1. monoclinic (P21/c) Hf0.5Zr0.5O2 with Y on 12.5% of the cation sites and Nb on 12.5% of the cation sites, stress-free, one quasi-random Hf12Zr12Y4Nb4O64 cell: GGA-PBEsol (remark: not checked against measurements) shortest cell edge in the pseudocubic setting 5.126 angstrom, intermediate axis length of the pseudocubic unit cell 5.211 angstrom, length of the longest pseudocubic cell edge 5.294 angstrom
2. gas-phase dissociation RuCpH(CO) → RuCp(CO) + H: r2SCAN-D4//ωB97X-D3(BJ) (remark: not checked against measurements) ΔE_diss(0 K) 2.98 eV
3. bare RuAl(110), surface Al atom (bonded to 6 Ru and 2 Al, and to Ta of the adsorbate; 0.3 Å below the adsorbate-free surface's top heavy atom) beside intact adsorbed TaCl5, coverage 1.00 per nm²: r2SCAN+rVV10 (remark: at best metastable, as a reacted form is lower) d_min(Al–Ru) 2.40 angstrom, longest Al–Ru bond 2.57 angstrom, Al–Al bond length 2.74 angstrom, Al–Ta bond length to the adsorbate 2.62 angstrom
4. Mg/Si co-doped rocksalt AlN with 12.5% Mg and 12.5% Si on the cation sites, σ = 0, single SQS configuration, Al₃₆Mg₆Si₆N₄₈: HSE06 on r2SCAN+rVV10 geometries (remark: this method missed its lab check) computed energy band gap (counting any defect levels) 5.1 eV
5. gas-phase reaction Ag(OEt) → Ag + OEt: CCSD(T)//PBE0-D3(BJ) (remark: not checked against measurements) ΔH_diss(298 K) of the bond 185.5 kJ mol⁻¹
6. SiH₃OCH(CH₃)₂(a) → SiH₂OCH(CH₃)₂(a) + H(a) on the Si-terminated (111) face of TiSi₂, Strukturbericht C54: RPBE//rev-vdW-DF2 (remark: the reactant is unbound in this method, so this means little) transition-state energy relative to the adsorbed reactant 0.14 eV
7. the gas-phase dissociative electron attachment e⁻ + RhMeCl2 → RhMeCl + Cl⁻: r2SCAN-D4//ωB97X-D3(BJ) (remark: not checked against measurements; a ground state's spin is unsure) thermodynamic threshold energy at 0 K -0.19 eV
8. (111) slab in vacuum with 5 cation layers cut from bulk rhombohedral HfO₂ (space group R3), positive termination with F⁻ attached, negative termination with O substituted by F, 1 of each per 44 Å² in-plane cell, indices in the 5.1 × 5.1 × 5.1 Å basis: r2SCAN+rVV10 (remark: the same calculation in HSE06 missed its lab check; it may have no barrier to the lower form; only metastable; the k-mesh can miss a band edge) ionization energy from the bulk VBM at the positive polar surface 7.95 eV, ionisation energy I from bulk E_v at the surface with negative bound charge 7.40 eV
9. α-V₃S, structure optimized with r2SCAN: LAK + Boltzmann transport with a constant relaxation time (remark: the same calculation in r2SCAN missed its lab check on Hall coefficients for a constant mean free path) ordinary R_H (B ∥ a, B → 0, 295 K) -4.25 ×10⁻¹⁰ m³/C, low-field ordinary Hall coeff. (295 K, B ∥ c, n-type negative) -1.24 ×10⁻¹⁰ m³/C, ordinary Hall effect (OHE) coefficient averaged over orientations at 295 K (weak field, negative for electrons) -3.25 ×10⁻¹⁰ m³/C
10. single F-for-O substitution in an amorphous oxide with cation composition In:Ga:Zn = 2:2:1, at an O site with original In–O bond lengths of 2.05, 2.07 and 2.14 Å: HSE06 (remark: a learned potential made the glass; not checked against measurements; one site in one model; includes a lasting rearrangement of the glass) E_c − ε(+1/−1) -0.86 eV
11. two-atom system of uncharged As and Sr in free space, best candidate found for the electronic ground state: scalar-relativistic r2SCAN HOMO energy at 0.3 Å -3.84 eV, HOMO energy at 0.35 Å -3.31 eV, HOMO energy at 0.4 Å -2.73 eV, HOMO energy at 0.45 Å -3.32 eV, HOMO energy at 0.5 Å -4.02 eV, HOMO energy at 0.6 Å -3.32 eV
12. reaction Pt(CH3)2(Cp)* → Pt(CH3)2* + (Cp)* on Si-terminated PtSi(011) (axes b < a < c): harmonic transition-state theory on RPBE//rev-vdW-DF2 (remark: a pose with a barely broken bond is lower; the barrier may be far too high, as the path may not begin at the reactant's lowest pose) log10 of the reverse rate constant in s⁻¹ at 300 °C, per site at unit coverages 2.8
13. beta-Si₃N₄ (0001) with 6.0 OH and 6.0 NH groups per nm², reaction O-H* + Ru(EtCp)2 → O-Ru(EtCp)* + EtCpH (Ru(EtCp)2 = bis(ethylcyclopentadienyl)ruthenium) at a full inhibitor layer of bis(dimethylamino)dimethylsilane (bound by SiMe2(NMe2)2 + H* → SiC4H12N* + C2H7N; 2.0 per nm²), less one molecule per cell,, 1.50 nm² supercell: r2SCAN+rVV10 (remark: not checked against measurements; the slab has a lower form) energy of the adsorbed products relative to the separated reactants 0.25 eV, overall reaction energy, separated reactants to separated products 1.91 eV
14. Ca₃Al₂Si₂ [Immm], relaxed using the r2SCAN functional, a the shortest axis and c the longest: GGA-PBEsol ballistic conductance per unit area across the (111) plane 0.258 ×10¹⁵ S/m²
15. an isolated pair of neutral Ni and Zr atoms, lowest electronic state found, positive if the Zr end is positive: scalar-relativistic r2SCAN μ(R = 0.6 Å) 3.74 D, μ(R = 0.7 Å) 3.32 D, μ(R = 0.8 Å) 3.83 D, μ(R = 0.9 Å) 3.92 D, μ(R = 1 Å) 3.71 D, μ(R = 1.1 Å) 3.50 D
16. AlCl₃ at the α-quartz SiO₂(0001) surface, F density 9.7 per nm², coverage 0.70 × 10¹⁴ cm⁻², molecular state: RPA+rSE@PBEsol//r2SCAN+rVV10 (remark: not checked against measurements; counts from the monomer, though the vapour can be largely dimers) binding energy to the surface (negative if bound) -0.59 eV
17. bare (0001) surface of α-Al₂O₃, top Al atom (originally bonded to 3 O) carrying 3 Cl and 2 py (the surface has 3 H on its O atoms; py = pyridine), 1.37 nm² surface cell: r2SCAN+rVV10 (remark: a state may be metastable; crowded by its periodic images) atomic charge of Al from Bader analysis 2.50 e, total ligand charge from Bader analysis -2.49 e, Al atom outward displacement 3.34 angstrom, N_b(Al–surface), remaining 0.0
18. thermal ALD of CuAl2 on Al-terminated θ-CuAl2(001) from [Cu(Me-amd)]2, then Al(CH3)3, then H2, doses: 10 Pa for 2 s then 100 Pa for 10 s then 100 Pa for 10 s, with 5 s purges, Me-amd: N,N'-dimethylacetamidinate: a mean-field microkinetic model on optB88-vdW//rev-vdW-DF2 (worse than guessing on published processes) (remark: this model missed its lab check; growth from the precursor alone may be false; the precursor already loosens a ligand as it lands; the model has no sink for the precursor's carbon, so any that stays limits growth; saturation is unsure, as dense layers rebuild the surface; no growth of CuAl2, with solid C favoured; that may be false, as this functional puts deposition too far uphill; the cycles swing, perhaps falsely, and their mean is taken) net Al growth per cycle at 200 °C -0.064 atoms/nm², net Cu growth per cycle at 200 °C -0.0056 atoms/nm²
19. the reactant complex of the gas-phase reaction HfCp2Cl2 + Si(OH)3(Si(OH)3) → Hf(Si(OH)3)Cp2Cl + SiCl(OH)3, singlet; second reactant: a molecular model of an oxygen vacancy, which is an Si-Si bond; surface modeled: silica: ωB97X-D3(BJ) entropy change from the isolated reactants at 298 K and 1 bar -206.9 J/(mol K), Hf–O bond length (additional bond between the reactants) 2.26 angstrom, MBO of the extra Hf–O bond between the two reactants 0.42, overall charge on the first reactant's atoms by Hirshfeld (stockholder) partitioning 0.00 e
20. elementary step COH* + * → OH* + C* on Rh(211): harmonic transition-state theory on rev-vdW-DF2 (remark: this method missed its lab check on barriers) log10 of the forward rate coefficient in s⁻¹ at 200 °C 3.1, log10 of the forward rate coefficient in s⁻¹ at 300 °C 4.7, log10 of the forward rate coefficient in s⁻¹ at 400 °C 5.9, log10 of the reverse rate constant in s⁻¹ at 300 °C, per site at unit coverages 0.1
21. amorphous In-Ga-Zn oxide (In:Ga:Zn = 3:1:2), O atom (neighbours Zn at 1.84 Å (which has 4 O), In at 2.10 Å (5 O), In at 2.13 Å (5 O); 3.04 Å from the defect) at an O vacancy holding one H (charge +1; as H on metal; the missing O was bonded to 2 In and 2 Zn; nearest metals Zn at 1.9 Å, In at 2.1 Å, In at 2.9 Å, Zn at 3.1 Å and Ga at 3.1 Å): r2SCAN ΔSCF (remark: not checked against measurements; a learned potential made the glass; without the cell's charged background, about 0.2 eV higher per unit of positive charge) O 1s binding energy relative to the average for oxygen in the defect-free film -0.61 eV
22. Ga₂O₃ (amorphous), O atom (neighbours Ga at 1.87 Å (which has 5 O), Ga at 1.89 Å (5 O), Ga at 1.93 Å (3 O); 2.9 Å from the defect) at an O vacancy (charge +1; the missing O was bonded to 3 Ga; nearest metals Ga at 1.6 Å, Ga at 2.8 Å, Ga at 2.9 Å, Ga at 3.2 Å and Ga at 3.3 Å): HSE06 on r2SCAN geometries (remark: a learned potential made the glass; this form is never the stable one in HSE06) local s spin magnetization inside the PAW sphere 0.005 electrons, spin-up minus spin-down p occupancy of the atom's PAW sphere 0.053 electrons
23. monoclinic HfO2(010) between Mo(110) electrodes with 5.6 more O per nm², Hf atom (bonded to 7 O at 2.01 to 2.24 Å; 3.2 Å into the monoclinic HfO2(010) from the electrode's outer plane) in a stack: LAK ΔSCF on r2SCAN geometries (remark: atoms' shifts narrowly missed their lab check; one small model of the interface; the oxide's binding energies are probably too high) Hf 4f binding-energy shift from gaseous HfF₄ (Fermi-level reference for the solid, vacuum-level reference for the gas) -8.52 eV
24. bare Ru(0001), surface Ru atom (bonded to H and 9 Ru; level with the adsorbate-free surface's top heavy atom; one of 4 alike) beside reacted H2S (split into S (on Ru) and 2 × H (on Ru)), coverage 0.99 per nm²: r2SCAN on r2SCAN+rVV10 geometries (remark: other products may be lower) atoms-in-molecules (AIM) charge on Ru in the ground state 0.02 e, Bader charge of Ru with the core hole (hole charge included) -0.26 e